| compound | symmetry | case | theory | remark | result |
|---|---|---|---|---|---|
| Ga4Al2PSb2As3 | P1 | - | PET-OMat-S (machine-learned potential) | - | isotropic shear modulus μ (Hill approximation) 35.51 GPa; Hill Young's modulus E$_{H}$ 88.01 GPa; highest phonon frequency at q = 0 for the cell used in the calculation 350.9 cm^-1; Ga$_{4}$Al$_{2}$PAs$_{5}$–Ga$_{4}$Al$_{2}$PSb$_{5}$ mixing energy (R3 endmembers as reference) 11.62 meV per atom; Poisson's ratio from the Hill-averaged bulk and shear moduli 0.239; calculated Vickers hardness (empirical relation) 5.362 GPa |
| monoclinic Ga$_{2}$NAs | #6 | - | LDA | - | DOS within ~0.4 eV of E$_{F}$ 0.104 states/eV per atom |
| tetragonal MgV$_{2}$O$_{4}$ | #141 | Ta atom occupying a vanadium lattice site ($\mathrm{Ta_{V}}$), sublattice concentration 1/8 | HSE06 | doubtful: it includes the strain energy of another functional's geometry | substitution energy E$_{sub}$ 0.77 eV |
| rhombohedral Mn$_{3}$Fe$_{3}$Co | #160 | - | MEAM (force field) | not the ground state | K$_{0}$ 162 GPa |
| orthorhombic Ta$_{4}$Nb$_{11}$MoAs$_{2}$P$_{14}$ | #44 | - | HSE06 | - | calculated gap between the highest occupied and lowest unoccupied levels 0.000 eV |
| rhombohedral InBi$_{2}$Te$_{4}$ | #166 | neutral Te monovacancy (VTe) (3-fold site), 28-atom cell, chemical potentials of the pure elements | rVV10 | - | E$_{form}$ 1.25 eV |
| NbMoRuC | P-6m2 | (11-20) surface, 4.5 Å film | r2SCAN | - | average nearest-neighbor distance 2.204 Å; vertical distance between the film's topmost and bottommost nuclei 3.044 Å; shortest interatomic distance 2.069 Å |
| Pt5Zn6 | Immm | neutral Zn vacancy (13-fold site), 33-atom cell, Zn-rich | HSE06 | doubtful: it includes the strain energy of another functional's geometry | E$_{form}$ 1.88 eV |
| SnZnO2 | Pm | (010) surface, 8.5 Å film | HSE06 | - | calculated min. direct gap 2.052 eV |
| CsNa2Bi | Pmmn | Ge substituting for Bi, 12.5% Ge | r2SCAN | - | lattice parameter a 5.464 Å; unit cell dimension b 7.669 Å; c-axis lattice parameter 7.807 Å; average bond length at the dopant site (6 nearest neighbors) 3.142 Å; volume change per atom -0.737 % |
| monoclinic HfZr$_{3}$Ti$_{4}$N$_{4}$ | #6 | neutral N monovacancy (VN) (next to 4 Ti and 2 Zr), 24 atoms per supercell | PBEsol | - | DOS within ~0.4 eV of E$_{F}$ 0.638 states/eV per atom |
| monoclinic NiWO$_{4}$ | #13 | As atom occupying an O lattice site (AsO) (next to 2 Ni and 1 W), sublattice concentration 1/16 | GAM | not the ground state; doubtful: the moment doesn't fit the electron count, so bands are partly filled on this k-mesh | net spin magnetization integrated over the cell 6.28 μB; max. atomic spin moment m$_{s}$ 1.481 μB |
| triclinic V$_{2}$AgO$_{6}$(100) | #2 | 3.5 Å thick | r2SCAN | doubtful: it includes the strain energy of another functional's geometry | specific surface energy 0.35 J/m2 |
| trigonal AgAuPdSn(11-20) | #156 | 7.7 Å thick | r2SCAN+D3(BJ)+SOC | - | electron work function 4.41 eV |
| CaRuO$_{3}$ | - | film with its surfaces parallel to the (001) planes, thickness: approx. 8 Å | PBEsol | doubtful | DOS within ~0.2 eV of E$_{F}$ 0.540 states/eV per atom; spin polarisation of the electronic states near the Fermi level -17.91 %; max. atomic spin moment m$_{s}$ 1.026 μB |
| monoclinic ZnCdHg$_{4}$S$_{2}$Se$_{4}$ | #8 | - | N12 | - | K$_{0}$ 52 GPa |